Computed values

Se substituting for O (2-fold site) in CuSiO3 in Pmma (1 in 18) was studied in DD-RSH-CAM (remark: not the ground state), where its calculated occupied-unoccupied gap equals 5.683 eV, its net μ$_{spin}$ per cell equals 6 μB and its maximum local spin moment equals 0.891 μB. Within DFT-HSE06, Ca substituting for La in Al$_{6}$CuLa$_{2}$Si$_{4}$ in R$\bar{3}$m (1 out of 8) is found to have an electronic density of states near the Fermi level (within about 0.4 eV) of 0.220 states/eV per atom.